{"formula": "NiAl (CsCl structure) Σ3 (111)[11̄0] STGB containing Cl substituted for Al", "case": "solute coverage 1.76 atoms/nm²", "xc": "LAK + Landauer transport", "remark": "the same calculation in r2SCAN missed its lab check on pure metals' clean boundaries; may not be converged", "specific resistance added to the clean boundary's [fΩ m²]": 0.458, "specific resistance [fΩ m²]": 1.18, "mean electron reflection probability [%]": 55.9, "Landauer conductance per area [×10¹⁵ S/m²]": 0.4754}
{"formula": "H at the Σ17 (410)[001] symmetric tilt grain boundary in fcc Cu", "case": "interstitial segregant, 1.26 atoms/nm² of boundary", "xc": "PBEsol + Landauer transport", "remark": "the same calculation in r2SCAN missed its lab check on pure metals' clean boundaries; may not be converged", "specific resistance added to the clean boundary's [fΩ m²]": 0.020, "specific resistance [fΩ m²]": 0.148, "mean electron reflection probability [%]": 14.4, "Landauer conductance per area [×10¹⁵ S/m²]": 0.9741}
{"formula": "Cu substituting for Ru at the Σ9 (221)[1-10] symmetric tilt grain boundary in CsCl-type RuAl", "case": "3.75 solute atoms per nm²", "xc": "PBEsol + Landauer transport", "remark": "the same calculation in r2SCAN missed its lab check on pure metals' clean boundaries; may not be converged", "specific resistance added to the clean boundary's [fΩ m²]": 0.552, "specific resistance [fΩ m²]": 1.37, "mean electron reflection probability [%]": 65.4, "Landauer conductance per area [×10¹⁵ S/m²]": 0.4768}
{"formula": "N segregants at the asymmetric 52.2° Σ75 (3 4̄ 0)/(2 1̄1 10) grain boundary in fcc Rh", "case": "minimum-energy arrangement found, solute density 3.69 atoms nm⁻²", "xc": "r²SCAN + Landauer transport", "remark": "this method missed its lab check on pure metals' clean boundaries; the solute changed the boundary's structure; a lower structure may exist", "specific resistance added to the clean boundary's [fΩ m²]": 0.092, "specific resistance [fΩ m²]": 0.506, "mean electron reflection probability (incident from the (3 -4 0) grain) [%]": 54.3, "mean electron reflection probability (incident from the (2 -11 10) grain) [%]": 53.9, "Landauer conductance per area [×10¹⁵ S/m²]": 1.069}
{"formula": "Ni-doped Σ19 (116)[11̄0] symmetric tilt grain boundary of bcc Mo", "case": "on Mo sites, solute coverage 1.63 atoms/nm²", "xc": "LAK + Landauer transport", "remark": "the same calculation in r2SCAN missed its lab check on pure metals' clean boundaries; may not be converged", "specific resistance added to the clean boundary's [fΩ m²]": -0.099, "specific resistance [fΩ m²]": 0.798, "mean electron reflection probability [%]": 48.7, "Landauer conductance per area [×10¹⁵ S/m²]": 0.6107}
{"formula": "S on the Ni site at the (111) twin boundary in MnP-type NiSi", "case": "solute coverage 2.63 atoms/nm²", "xc": "PBEsol + Landauer transport", "remark": "the same calculation in r2SCAN missed its lab check on pure metals' clean boundaries; may not be converged", "specific resistance added to the clean boundary's [fΩ m²]": 0.28, "specific resistance [fΩ m²]": 1.75, "mean electron reflection probability [%]": 52.0, "Landauer conductance per area [×10¹⁵ S/m²]": 0.2977}
{"formula": "Zn guest atoms at the symmetric (112̄2)[11̄00] tilt boundary of hcp Ru", "case": "on Ru sites, solute coverage 4.23 atoms/nm²", "xc": "LAK + Landauer transport", "remark": "the same calculation in r2SCAN missed its lab check on pure metals' clean boundaries; may not be converged", "specific resistance added to the clean boundary's [fΩ m²]": 0.238, "specific resistance [fΩ m²]": 0.631, "mean electron reflection probability [%]": 51.5, "Landauer conductance per area [×10¹⁵ S/m²]": 0.8167}
{"formula": "interstitial O at the Σ17 (1 5̄ 5)/(7̄ 1̄ 1) asymmetric grain boundary (61.9°) in fluorite CoSi₂", "case": "rank 1 among 77 sites, lowest MLIP energy first, solute density 0.99 nm⁻²", "xc": "PBEsol + Landauer transport", "remark": "the same calculation in r2SCAN missed its lab check on pure metals' clean boundaries; may depend on the cell's size; may not be converged", "specific resistance added to the clean boundary's [fΩ m²]": 0.060, "specific resistance [fΩ m²]": 2.92, "mean electron reflection probability (incident from the (1 -5 5) grain) [%]": 70.2, "mean electron reflection probability (incident from the (-7 -1 1) grain) [%]": 70.0, "Landauer conductance per area [×10¹⁵ S/m²]": 0.2400}
{"formula": "substitutional Sn on Ti sites at the (011) twin boundary in C54 TiSi₂", "case": "3.53 solute atoms nm⁻², cell setting with a shortest and c longest", "xc": "LAK + Landauer transport", "remark": "the same calculation in r2SCAN missed its lab check on pure metals' clean boundaries; may not be converged", "specific resistance added to the clean boundary's [fΩ m²]": 1.34, "specific resistance [fΩ m²]": 2.15, "mean electron reflection probability [%]": 57.0, "Landauer conductance per area [×10¹⁵ S/m²]": 0.2647}
{"formula": "sulfur at the Σ5 [001](210) symmetrical tilt grain boundary in fcc iridium", "case": "on Ir sites, solute coverage 3.03 atoms/nm²", "xc": "PBEsol with spin–orbit coupling + Landauer transport", "remark": "the same calculation in r2SCAN missed its lab check on pure metals' clean boundaries; the solute changed the boundary's structure; may not be converged", "specific resistance added to the clean boundary's [fΩ m²]": 0.313, "specific resistance [fΩ m²]": 0.809, "mean electron reflection probability [%]": 61.3, "Landauer conductance per area [×10¹⁵ S/m²]": 0.7576}
{"formula": "interstitial C at the Σ5 (210)[001] symmetric tilt grain boundary in L12 Al3Sc", "case": "0.89 solute atoms per nm²", "xc": "r²SCAN + Landauer transport", "remark": "this method missed its lab check on pure metals' clean boundaries", "specific resistance added to the clean boundary's [fΩ m²]": 0.27, "specific resistance [fΩ m²]": 1.81, "mean electron reflection probability [%]": 51.0, "Landauer conductance per area [×10¹⁵ S/m²]": 0.2824}
{"formula": "P substituting for Al at the (101)[010] symmetric tilt grain boundary in θ-CuAl2", "case": "1.08 solute atoms per nm²", "xc": "PBEsol + Landauer transport", "remark": "the same calculation in r2SCAN missed its lab check on pure metals' clean boundaries; a lower structure of the clean boundary exists; may not be converged", "specific resistance added to the clean boundary's [fΩ m²]": 0.090, "specific resistance [fΩ m²]": 0.728, "mean electron reflection probability [%]": 42.4, "Landauer conductance per area [×10¹⁵ S/m²]": 0.5826}